* Ba1 F12 Mn2 Sr1 (R-3m, rhombohedral): LDA (remark: doubtful: it includes the strain energy of another functional's geometry) mixing energy relative to SrMnF6 and BaMnF6 in the R-3m structure 0.805 meV atom⁻¹